## Si2N2O/Si(001) stack, N vacancy (charge -1; 3.2 Å into the amorphous Si2N2O from the interface; nearest its centre are Si at 1.0 Å, Si at 1.6 Å and Si at 2.0 Å) in a stack
PBEsol on HSE06 geometries results
remark: atoms' shifts narrowly missed their lab check; one small model of the interface
defect-induced initial-state N 1s core-level shift for one atom 2.6 Å from the defect center: -0.29 eV
defect-induced initial-state N 1s core-level shift for one atom 2.8 Å from the defect center: -0.19 eV
defect-induced initial-state O 1s core-level shift for one atom 2.8 Å from the defect center: -0.23 eV
defect-induced initial-state Si 2p core-level shift for one atom 3.0 Å from the defect center: -0.44 eV
defect-induced initial-state N 1s core-level shift for one atom 3.0 Å from the defect center: 0.08 eV
defect-induced initial-state Si 2p core-level shift for one atom 3.2 Å from the defect center: -0.05 eV

## orthorhombic Hf0.5Zr0.5O2 between TiN(111) electrodes with 5.6 more O per nm², Ti vacancy (2.3 Å into the electrode from the electrode's outer plane that the polarization points towards; nearest its centre are N at 2.2 Å, N at 2.2 Å and N at 2.2 Å) in a stack
PBEsol on r2SCAN geometries results
remark: atoms' shifts narrowly missed their lab check; one small model of the interface; the oxide has a head-to-head domain wall
defect-induced N 1s core-level binding energy shift (initial-state approximation, mean of 3 atoms at 2.2 Å from the defect centre, lower-valued of 2 groups there): -0.55 eV
defect-induced N 1s BE shift without final-state effects (mean of 3 atoms 2.2 Å from the defect center, higher signed value of the 2 site types there): -0.43 eV
defect-induced Ti 2p core-level binding energy shift (initial-state approximation, mean of 2 atoms at 2.8 Å from the defect centre, lower-valued of 2 groups there): 0.03 eV
defect-induced initial-state Ti 2p binding-energy shift for one atom 2.8 Å from the defect center (higher-valued of 2 site types at that distance): 0.07 eV
defect-induced Ti 2p core-level binding energy shift (initial-state approximation, mean of 3 atoms at 2.9 Å from the defect centre, lower-valued of 2 groups there): 0.07 eV
defect-induced initial-state Ti 2p binding-energy shift for one atom 2.9 Å from the defect center (higher-valued of 2 site types at that distance): 0.12 eV

## amorphous HfO2 between TaN(001) electrodes with 4.8 more O per nm², N vacancy (0.3 Å outside the electrode's outer plane; nearest its centre are O at 1.1 Å, Ta at 2.0 Å and Ta at 2.1 Å) in a stack
PBEsol on r2SCAN geometries results
remark: atoms' shifts narrowly missed their lab check; one small model of the interface; the stack has a lower, rebuilt form; includes a wider rearrangement of the stack; atoms move off their sites
defect-induced chemical shift of the nitrogen 1s binding energy (initial state, one atom, lower-valued of 2 environments at 3.2 Å from the defect centre): -0.27 eV
defect-induced initial-state N 1s binding-energy shift for one atom 3.2 Å from the defect center (higher-valued of 2 site types at that distance): 0.06 eV
defect-induced initial-state N 1s core-level shift for one atom 3.3 Å from the defect center: -0.08 eV
defect-induced N 1s XPS binding energy shift in the initial-state approximation, averaged over 2 atoms located 3.4 Å from the center of the defect: 0.03 eV

## N-incorporated SiO2 on the polar surfaces of 4H-SiC, O vacancy (charge 0; 0.6 Å into the amorphous SiO2 from the interface at the C face (000-1) of 4H-SiC; nearest its centre are Si at 1.0 Å, C at 1.2 Å and O at 1.8 Å) in a stack
PBEsol on HSE06 geometries results
remark: atoms' shifts narrowly missed their lab check; one small model of the interface; a lower structure may be missing
defect-induced initial-state N 1s core-level shift for one atom 3.5 Å from the defect center: -0.11 eV
defect-induced initial-state O 1s core-level shift for one atom 3.6 Å from the defect center: -0.02 eV
defect-induced chemical shift of the silicon 2p binding energy (initial state, one atom, lower-valued of 2 environments at 3.7 Å from the defect centre): 0.01 eV
defect-induced initial-state Si 2p binding-energy shift for one atom 3.7 Å from the defect center (higher-valued of 2 site types at that distance): 0.08 eV

## SiO2 on GaN(1-100), N dangling bond (backed by three Ga) (charge 0; spin moment 1 μB; 1.0 Å into the GaN from the interface; nearest its centre are N at 0.0 Å, Ga at 1.9 Å and Ga at 1.9 Å) in a stack
PBEsol on HSE06 geometries results
remark: atoms' shifts narrowly missed their lab check; one small model of the interface
defect-induced initial-state N 1s core-level shift for one atom 0.0 Å from the defect center: 0.28 eV
defect-induced Ga 2p XPS binding energy shift in the initial-state approximation, averaged over 3 atoms located 1.9 Å from the center of the defect: -0.05 eV
defect-induced N 1s XPS binding energy shift in the initial-state approximation, averaged over 2 atoms located 3.0 Å from the center of the defect: 0.07 eV
defect-induced N 1s XPS binding energy shift in the initial-state approximation, averaged over 2 atoms located 3.1 Å from the center of the defect: -0.01 eV
defect-induced N 1s XPS binding energy shift in the initial-state approximation, averaged over 3 atoms located 3.2 Å from the center of the defect: -0.01 eV
defect-induced initial-state O 1s core-level shift for one atom 3.2 Å from the defect center: 0.05 eV